Relaxed structures from a DFT study of Ag on Ge's site at the 90° Shockley partial in Ge (Fd-3m)

They can include metastable forms and reference structures, such as a clean host or a free molecule. Learned potentials proposed many of the starting structures, and made any amorphous part.

The defect in the dipole's cell (AgGe575, charge +1), relaxed in r2SCAN:
576
Lattice="19.6782 -19.7375 0.0104 21.9969 19.7375 -0.0297 0 0 16.0607" pbc="T T T"
Ge 20.489 -16.854 0.012
Ge 22.774 -16.016 0.012
Ge 15.703 -13.594 0.006
Ge 22.684 -13.553 0.007
Ge 18.024 -12.754 0.009
Ge 24.966 -12.687 0.004
Ge 11.003 -10.302 0.016
Ge 18.007 -10.281 0.006
Ge 24.948 -10.239 0
Ge 20.331 -9.456 0.003
Ge 20.376 -6.988 0.005
Ge 15.731 -6.164 0
Ge 22.702 -6.161 -0.001
Ge 29.595 -6.161 0.014
Ge 8.617 -6.141 0.008
Ge 36.353 -3.849 0.008
Ge 15.838 -3.692 0.001
Ge 22.825 -3.695 0
Ge 29.671 -3.706 0.023
Ge 3.834 -2.873 0.02
Ge 18.211 -2.883 -0.001
Ge 18.529 -0.429 0.007
Ge 1.125 0.414 0.029
Ge 7.667 2.923 -0.006
Ge 21.154 2.867 0
Ge 14.355 3.018 0.015
Ge 30.567 3.646 0.038
Ge 23.498 3.699 -0.003
Ge 37.767 3.669 -0.015
Ge 16.658 3.76 0.002
Ge 30.62 6.128 0.032
Ge 16.721 6.198 0.005
Ge 23.612 6.164 -0.002
Ge 32.979 6.929 -0.01
Ge 19.029 6.996 -0.002
Ge 25.951 6.979 0
Ge 19.054 9.445 0.002
Ge 25.985 9.451 -0.003
Ge 14.457 10.256 0.018
Ge 21.356 10.276 -0.007
Ge 28.316 10.271 0.009
Ge 14.432 12.691 0.048
Ge 21.322 12.736 -0.008
Ge 28.293 12.749 -0.005
Ge 16.737 13.466 -0.003
Ge 23.626 13.564 -0.011
Ge 23.527 16.028 -0.014
Ge 18.908 16.825 -0.015
Ge 3.49 -0.408 0.081
Ge 7.949 0.453 0.071
Ge 31.964 -2.863 0.162
Ge 13.925 0.64 0.274
Ge 32.626 -0.513 0.765
Ge 11.603 0.649 1.304
Ge 34.866 -0.662 1.817
Ge 11.037 3.002 1.841
Ge 12.2 -6.084 1.942
Ge 12.238 -3.579 1.874
Ge 24.358 0.406 1.929
Ge 8.711 7.074 1.936
Ge 17.016 -16.864 2.011
Ge 19.315 -16.023 2.018
Ge 19.215 -13.561 2.013
Ge 26.117 -13.519 1.996
Ge 14.486 -12.808 2.014
Ge 21.52 -12.735 2.011
Ge 14.493 -10.308 2.007
Ge 21.495 -10.272 2.008
Ge 28.376 -10.239 1.979
Ge 16.831 -9.47 2.016
Ge 30.691 -9.484 2
Ge 9.837 -9.434 2.025
Ge 23.799 -9.437 2.008
Ge 30.692 -7.063 2.004
Ge 16.875 -6.988 2.019
Ge 23.839 -6.98 2.007
Ge 9.847 -6.925 2.012
Ge 19.22 -6.173 2.013
Ge 26.149 -6.16 1.999
Ge 5.037 -3.68 2.033
Ge 19.336 -3.703 2.018
Ge 26.257 -3.703 2
Ge 35.252 -3.055 2.029
Ge 21.687 -2.876 2.003
Ge 28.569 -2.898 2.031
Ge 7.361 -2.823 2.042
Ge 14.682 -2.819 1.986
Ge 21.983 -0.419 1.986
Ge 28.852 -0.435 1.954
Ge 17.493 0.417 2.036
Ge 39.355 0.409 1.979
Ge 4.255 2.893 2.013
Ge 17.718 2.876 2.013
Ge 24.651 2.865 1.998
Ge 34.14 3.504 1.989
Ge 20.039 3.697 2.008
Ge 27.034 3.654 1.996
Ge 6.502 3.773 1.979
Ge 13.268 3.896 1.996
Ge 34.144 6.033 1.988
Ge 27.123 6.139 2
Ge 20.149 6.156 2.006
Ge 13.295 6.303 2.009
Ge 15.607 7.031 2.012
Ge 22.466 6.99 2.003
Ge 29.475 6.956 2.049
Ge 15.611 9.46 2.022
Ge 22.505 9.455 2.004
Ge 29.499 9.452 2.022
Ge 17.913 10.258 2.014
Ge 24.824 10.283 2.001
Ge 17.879 12.699 2.016
Ge 24.801 12.752 2
Ge 20.161 13.548 2.002
Ge 27.12 13.588 2.002
Ge 20.059 16.004 1.995
Ge 22.338 16.847 1.992
Ge 22.008 19.311 1.996
Ge 32.98 -6.265 2.094
Ge 32.963 -3.836 2.148
Ge 15.178 -0.386 2.084
Ge 4.667 0.439 2.087
Ge 31.674 2.765 2.092
Ge 7.081 -0.351 2.196
Ge 31.141 0.343 2.46
Ge 11.742 -0.356 3.607
Ge 11.135 -2.765 3.909
Ge 27.683 0.382 3.927
Ge 35.819 0.352 3.867
Ge 9.883 3.857 3.862
Ge 9.867 6.283 3.921
Ge 20.494 -16.849 4.027
Ge 22.778 -16.011 4.029
Ge 15.713 -13.587 4.017
Ge 22.677 -13.555 4.02
Ge 18.034 -12.754 4.02
Ge 24.967 -12.726 4.014
Ge 11.003 -10.306 4.025
Ge 18.013 -10.284 4.018
Ge 24.934 -10.277 4.012
Ge 20.335 -9.462 4.016
Ge 27.229 -9.459 3.995
Ge 13.331 -9.433 4.006
Ge 20.377 -6.996 4.016
Ge 27.239 -7.028 4.006
Ge 13.352 -6.928 3.984
Ge 29.55 -6.294 4.008
Ge 22.697 -6.165 4.012
Ge 8.687 -6.051 4.03
Ge 15.714 -6.135 4.024
Ge 29.582 -3.885 4.021
Ge 15.794 -3.652 4.033
Ge 22.813 -3.704 4.009
Ge 8.675 -3.529 4.023
Ge 3.807 -2.88 4.03
Ge 18.189 -2.868 4.026
Ge 25.134 -2.88 4.002
Ge 3.469 -0.415 4.035
Ge 25.366 -0.419 3.979
Ge 38.208 -0.44 3.957
Ge 1.14 0.424 4.011
Ge 20.875 0.409 4.026
Ge 28.163 2.821 4.033
Ge 35.473 2.819 3.974
Ge 14.29 2.907 3.98
Ge 21.161 2.867 4.014
Ge 7.615 3.023 4.013
Ge 16.603 3.705 4.015
Ge 23.504 3.697 4.002
Ge 37.795 3.68 3.986
Ge 16.698 6.16 4.017
Ge 23.621 6.168 4.007
Ge 32.991 6.92 4.006
Ge 19.011 6.969 4.013
Ge 25.961 6.988 4.001
Ge 12.157 7.073 4.013
Ge 19.045 9.421 4.014
Ge 12.152 9.493 4.018
Ge 26.003 9.47 4.005
Ge 14.468 10.244 4.037
Ge 21.345 10.264 4.011
Ge 28.336 10.316 4.016
Ge 21.315 12.726 4.009
Ge 28.339 12.809 4.007
Ge 16.735 13.5 4.033
Ge 23.616 13.556 4.005
Ge 23.51 16.017 4
Ge 18.914 16.839 4.005
Ge 36.353 -3.799 4.055
Ge 18.504 -0.413 4.083
Ge 14.036 0.444 4.064
Ge 30.602 3.588 4.134
Ge 30.633 6.093 4.078
Ge 14.453 12.668 4.067
Ge 31.812 -2.986 4.176
Ge 8.046 0.634 4.298
Ge 31.225 -0.641 4.749
Ge 10.358 0.641 5.339
Ge 28.908 -0.636 5.763
Ge 10.918 2.984 5.87
Ge 17.001 -16.866 6.034
Ge 19.306 -16.031 6.036
Ge 19.209 -13.567 6.033
Ge 26.113 -13.505 6.037
Ge 14.542 -12.747 6.026
Ge 21.515 -12.744 6.03
Ge 14.52 -10.267 6.012
Ge 21.484 -10.283 6.028
Ge 28.381 -10.252 5.999
Ge 16.853 -9.451 6.024
Ge 23.788 -9.457 6.019
Ge 30.684 -9.458 6.034
Ge 9.838 -9.443 6.035
Ge 16.89 -6.98 6.021
Ge 23.816 -7.005 6.022
Ge 30.682 -7.035 6.039
Ge 9.847 -6.937 6.033
Ge 19.231 -6.17 6.022
Ge 26.122 -6.202 6.014
Ge 12.195 -6.092 6.009
Ge 26.188 -3.763 6.017
Ge 5.02 -3.695 6.029
Ge 19.348 -3.706 6.023
Ge 12.226 -3.589 5.983
Ge 28.488 -3.018 6.003
Ge 21.695 -2.877 6.019
Ge 35.18 -2.932 6.026
Ge 7.325 -2.816 6.019
Ge 34.91 -0.458 5.96
Ge 21.987 -0.421 6.028
Ge 24.315 0.423 6.003
Ge 39.366 0.409 5.96
Ge 4.257 2.905 6.028
Ge 17.701 2.869 6.027
Ge 24.631 2.879 6.018
Ge 13.229 3.742 5.997
Ge 20.032 3.685 6.018
Ge 27 3.693 6.012
Ge 34.306 3.66 6.023
Ge 6.512 3.795 6.042
Ge 20.146 6.148 6.019
Ge 34.219 6.138 6.012
Ge 13.264 6.189 6.006
Ge 27.107 6.165 6.016
Ge 15.574 6.982 6.026
Ge 22.465 6.98 6.014
Ge 29.457 6.981 6.045
Ge 8.725 7.05 5.956
Ge 15.598 9.422 6.039
Ge 22.504 9.447 6.016
Ge 29.494 9.467 6.026
Ge 17.904 10.23 6.022
Ge 24.823 10.271 6.013
Ge 17.883 12.672 6.021
Ge 24.796 12.741 6.01
Ge 20.16 13.548 6.015
Ge 27.111 13.576 6.011
Ge 20.069 16.01 6.012
Ge 22.35 16.851 6.011
Ge 22.045 19.321 5.993
Ge 32.986 -6.267 6.08
Ge 32.957 -3.845 6.131
Ge 14.639 -2.818 6.066
Ge 6.801 -0.377 6.128
Ge 4.496 0.435 6.069
Ge 17.325 0.423 6.096
Ge 31.979 2.805 6.127
Ge 14.898 -0.35 6.203
Ge 32.633 0.391 6.423
Ge 10.227 -0.387 7.618
Ge 27.915 0.358 7.839
Ge 10.859 -2.8 7.915
Ge 36.033 0.369 7.948
Ge 9.885 3.844 7.912
Ge 20.487 -16.853 8.049
Ge 22.773 -16.017 8.046
Ge 15.718 -13.571 8.043
Ge 22.682 -13.555 8.039
Ge 18.037 -12.743 8.043
Ge 24.964 -12.691 8.036
Ge 11.005 -10.299 8.046
Ge 18.012 -10.272 8.039
Ge 24.942 -10.244 8.031
Ge 13.341 -9.458 8.024
Ge 20.334 -9.453 8.036
Ge 27.245 -9.428 8.006
Ge 13.378 -6.969 8
Ge 20.374 -6.987 8.037
Ge 27.272 -6.985 8.022
Ge 15.732 -6.163 8.032
Ge 22.698 -6.163 8.031
Ge 29.582 -6.186 8.043
Ge 8.618 -6.14 8.038
Ge 36.334 -3.807 8.005
Ge 8.535 -3.662 8.028
Ge 15.839 -3.692 8.034
Ge 22.813 -3.697 8.034
Ge 29.62 -3.738 8.049
Ge 18.212 -2.883 8.032
Ge 25.143 -2.873 8.023
Ge 18.53 -0.429 8.041
Ge 25.507 -0.423 7.951
Ge 38.339 -0.44 7.991
Ge 20.866 0.409 8.023
Ge 28.196 2.827 7.98
Ge 35.504 2.81 8.04
Ge 7.666 2.924 8.025
Ge 21.15 2.865 8.029
Ge 14.355 3.017 8.046
Ge 23.491 3.699 8.024
Ge 37.809 3.697 8.029
Ge 16.657 3.76 8.033
Ge 30.637 6.107 8.032
Ge 16.721 6.198 8.036
Ge 23.609 6.165 8.026
Ge 9.859 6.267 7.965
Ge 32.992 6.931 8.02
Ge 12.16 7.039 8.008
Ge 19.03 6.99 8.028
Ge 25.947 6.982 8.024
Ge 19.057 9.438 8.03
Ge 12.157 9.462 8.014
Ge 25.984 9.453 8.025
Ge 14.463 10.245 8.046
Ge 21.356 10.275 8.024
Ge 28.313 10.28 8.032
Ge 21.325 12.737 8.022
Ge 28.292 12.755 8.022
Ge 16.731 13.493 8.012
Ge 23.628 13.565 8.02
Ge 23.531 16.029 8.019
Ge 18.904 16.828 8.013
Ge 3.836 -2.87 8.053
Ge 3.494 -0.405 8.117
Ge 1.13 0.417 8.071
Ge 7.949 0.453 8.102
Ge 30.608 3.607 8.051
Ge 14.442 12.676 8.074
Ge 31.934 -2.989 8.175
Ge 13.927 0.639 8.305
Ge 32.507 -0.643 8.679
Ge 11.604 0.649 9.335
Ge 34.793 -0.648 9.779
Ge 12.239 -3.579 9.906
Ge 11.037 3.002 9.872
Ge 19.215 -13.562 10.05
Ge 26.116 -13.519 10.028
Ge 21.52 -12.735 10.045
Ge 14.493 -10.306 10.041
Ge 21.494 -10.273 10.041
Ge 28.374 -10.241 10.011
Ge 16.831 -9.47 10.049
Ge 30.689 -9.488 10.031
Ge 23.799 -9.437 10.04
Ge 30.687 -7.066 10.037
Ge 23.837 -6.981 10.039
Ge 9.847 -6.925 10.042
Ge 19.22 -6.173 10.047
Ge 26.148 -6.161 10.03
Ge 12.201 -6.085 9.973
Ge 26.252 -3.704 10.033
Ge 35.233 -3.041 10.03
Ge 21.686 -2.876 10.042
Ge 14.682 -2.819 10.018
Ge 21.984 -0.419 10.028
Ge 28.791 -0.434 9.959
Ge 24.358 0.407 9.978
Ge 39.352 0.407 10.03
Ge 4.255 2.893 10.046
Ge 17.717 2.876 10.045
Ge 24.649 2.866 10.018
Ge 34.149 3.511 10.04
Ge 20.039 3.695 10.04
Ge 27.03 3.659 10.006
Ge 6.503 3.773 10.011
Ge 13.268 3.896 10.027
Ge 34.144 6.039 10.027
Ge 27.12 6.142 10.019
Ge 20.149 6.155 10.038
Ge 13.295 6.303 10.04
Ge 15.607 7.031 10.044
Ge 22.467 6.989 10.034
Ge 29.474 6.955 10.047
Ge 8.711 7.072 9.968
Ge 22.506 9.454 10.034
Ge 29.499 9.451 10.033
Ge 17.912 10.257 10.033
Ge 24.825 10.282 10.031
Ge 17.878 12.698 10.026
Ge 24.802 12.751 10.031
Ge 20.16 13.548 10.03
Ge 27.121 13.587 10.033
Ge 20.058 16.003 10.021
Ge 22.337 16.846 10.023
Ge 22.007 19.31 10.036
Ge 17.017 -16.865 10.062
Ge 19.316 -16.023 10.058
Ge 14.487 -12.806 10.05
Ge 9.837 -9.435 10.054
Ge 16.875 -6.988 10.052
Ge 32.984 -6.297 10.117
Ge 5.038 -3.68 10.065
Ge 19.336 -3.702 10.053
Ge 28.565 -2.898 10.066
Ge 7.362 -2.823 10.073
Ge 15.18 -0.386 10.117
Ge 4.671 0.439 10.121
Ge 17.494 0.418 10.07
Ge 31.673 2.795 10.129
Ge 15.611 9.46 10.055
Ge 32.971 -3.88 10.173
Ge 7.084 -0.351 10.227
Ge 31.078 0.382 10.327
Ge 11.741 -0.356 11.637
Ge 11.134 -2.765 11.94
Ge 35.703 0.292 11.925
Ge 9.884 3.856 11.893
Ge 24.971 -12.72 12.046
Ge 24.94 -10.27 12.043
Ge 20.331 -9.465 12.048
Ge 13.327 -9.436 12.039
Ge 27.236 -9.448 12.026
Ge 20.378 -6.998 12.048
Ge 27.253 -7.012 12.036
Ge 13.351 -6.93 12.016
Ge 29.565 -6.267 12.041
Ge 22.7 -6.164 12.045
Ge 36.36 -3.828 12.044
Ge 22.821 -3.702 12.045
Ge 25.147 -2.875 12.039
Ge 38.148 -0.451 11.979
Ge 25.402 -0.418 12.021
Ge 1.144 0.422 12.044
Ge 27.729 0.393 11.985
Ge 28.145 2.845 12.046
Ge 35.422 2.775 12.045
Ge 14.291 2.907 12.011
Ge 21.166 2.868 12.044
Ge 7.616 3.022 12.044
Ge 16.604 3.706 12.047
Ge 23.51 3.697 12.031
Ge 37.756 3.651 12.028
Ge 16.698 6.161 12.05
Ge 23.624 6.167 12.036
Ge 9.867 6.281 11.952
Ge 32.981 6.917 12.042
Ge 19.011 6.972 12.042
Ge 25.965 6.986 12.029
Ge 12.157 7.072 12.044
Ge 19.043 9.425 12.041
Ge 12.15 9.492 12.049
Ge 26.004 9.467 12.033
Ge 21.345 10.263 12.041
Ge 28.34 10.306 12.04
Ge 21.313 12.725 12.038
Ge 28.341 12.801 12.035
Ge 16.734 13.479 12.04
Ge 23.615 13.553 12.035
Ge 23.507 16.014 12.03
Ge 18.908 16.837 12.028
Ge 20.497 -16.85 12.063
Ge 22.78 -16.009 12.062
Ge 15.696 -13.61 12.055
Ge 22.68 -13.552 12.052
Ge 18.02 -12.766 12.054
Ge 11.001 -10.309 12.057
Ge 18.008 -10.294 12.051
Ge 8.687 -6.054 12.061
Ge 15.712 -6.136 12.056
Ge 29.62 -3.848 12.056
Ge 15.793 -3.653 12.065
Ge 8.675 -3.532 12.053
Ge 3.805 -2.883 12.062
Ge 18.187 -2.868 12.06
Ge 3.472 -0.417 12.067
Ge 18.506 -0.413 12.119
Ge 14.035 0.444 12.095
Ge 20.879 0.41 12.066
Ge 30.615 6.123 12.081
Ge 14.465 10.244 12.072
Ge 14.447 12.668 12.106
Ge 31.865 -2.956 12.175
Ge 30.548 3.639 12.151
Ge 8.048 0.633 12.329
Ge 31.438 -0.539 12.579
Ge 10.359 0.64 13.37
Ge 29.08 -0.587 13.773
Ge 10.919 2.983 13.901
Ge 14.506 -10.29 14.044
Ge 28.381 -10.25 14.029
Ge 23.794 -9.448 14.05
Ge 26.142 -6.178 14.045
Ge 12.193 -6.093 14.039
Ge 26.236 -3.733 14.048
Ge 12.225 -3.589 14.014
Ge 28.546 -2.961 14.039
Ge 7.324 -2.818 14.049
Ge 34.828 -0.659 14.007
Ge 24.341 0.42 14.042
Ge 39.341 0.394 13.975
Ge 24.635 2.878 14.049
Ge 13.229 3.742 14.028
Ge 20.035 3.689 14.048
Ge 26.998 3.694 14.048
Ge 34.177 6.079 14.047
Ge 13.264 6.189 14.037
Ge 27.107 6.165 14.049
Ge 22.469 6.98 14.045
Ge 8.726 7.052 13.986
Ge 22.505 9.446 14.046
Ge 17.902 10.231 14.05
Ge 24.825 10.268 14.044
Ge 17.879 12.672 14.046
Ge 24.795 12.738 14.04
Ge 20.156 13.544 14.044
Ge 27.113 13.568 14.041
Ge 20.061 16.005 14.039
Ge 22.342 16.848 14.038
Ge 22.03 19.317 14.013
Ge 16.99 -16.879 14.063
Ge 19.296 -16.037 14.066
Ge 19.206 -13.572 14.063
Ge 26.115 -13.504 14.067
Ge 14.505 -12.78 14.058
Ge 21.513 -12.743 14.061
Ge 21.488 -10.28 14.058
Ge 16.841 -9.464 14.055
Ge 30.682 -9.455 14.063
Ge 9.835 -9.445 14.067
Ge 16.886 -6.989 14.052
Ge 23.833 -6.993 14.053
Ge 30.682 -7.032 14.072
Ge 9.846 -6.939 14.064
Ge 19.228 -6.174 14.053
Ge 32.973 -6.245 14.116
Ge 5.02 -3.702 14.058
Ge 19.349 -3.709 14.053
Ge 35.237 -3.047 14.056
Ge 21.698 -2.876 14.051
Ge 14.636 -2.818 14.097
Ge 22.004 -0.421 14.063
Ge 4.499 0.435 14.099
Ge 17.322 0.424 14.126
Ge 31.746 2.74 14.138
Ge 4.261 2.905 14.058
Ge 17.704 2.87 14.058
Ge 34.157 3.57 14.057
Ge 6.514 3.796 14.072
Ge 20.147 6.153 14.05
Ge 15.573 6.985 14.058
Ge 29.457 6.979 14.08
Ge 15.594 9.426 14.074
Ge 29.492 9.464 14.057
Ge 32.955 -3.816 14.178
Ge 6.802 -0.379 14.158
Ge 14.896 -0.349 14.233
Ag 32.628 0.441 14.5
Ge 10.227 -0.388 15.65
Ge 10.858 -2.801 15.946
Ge 35.981 0.316 15.946
Ge 28.002 0.362 15.868
Ge 9.885 3.844 15.942
Ge 27.251 -9.417 16.037
Ge 13.377 -6.971 16.029
Ge 25.16 -2.866 16.049
Ge 25.563 -0.42 15.983
Ge 38.315 -0.448 16.007
Ge 20.865 0.411 16.046
Ge 28.188 2.839 16.028
Ge 35.453 2.764 16.037
Ge 9.859 6.268 15.995
Ge 12.16 7.04 16.038
Ge 12.156 9.463 16.044
Ge 13.337 -9.461 16.053
Ge 27.287 -6.971 16.053
Ge 8.534 -3.663 16.058
